Computed values

AM05 gives CaLaPdZn2 [C2] an electronic DOS in a window of about ±0.4 eV centered on the Fermi energy of 0.626 states/eV per atom and an energy of mixing ΔE_mix (reference states: Ca2PdZn2 and La2PdZn2, both in space group Immm) of 13.48 meV per atom.
r²SCAN+rVV10 predicts that spinel Ti2MgO4 (+2% [001] uniaxial strain, lateral dimensions fixed) has an electronic DOS in a window of about ±0.4 eV centered on the Fermi energy of 0.609 states/eV per atom.
DFT-r2SCAN gives TaPt4 [I4/m] an electronic DOS in a window of about ±0.4 eV centered on the Fermi energy of 0.940 states/eV per atom.
DFT-HSE06 gives titanium monotelluride [Pnma, #62] an electronic DOS in a window of about ±0.4 eV centered on the Fermi energy of 0.362 states/eV per atom.